When the adsorbed product of the step O-Hf(C5H5)(NMe2)2* + iPrOH → O-Hf(C5H5)(NMe2)(OiPr)* + HNMe2 (earlier: HfCp(NMe2)3 binds at O-H and loses NMe2 as HNMe2) on α-cristobalite SiO₂(101) with 4.9 Q³ silanols/nm² (coverage 0.61 per nm²) is calculated with r2SCAN on r2SCAN+rVV10 geometries (remark: the product may have lower forms), the E_vac(with adsorbate) − E_vac(without adsorbate) is -0.62 eV.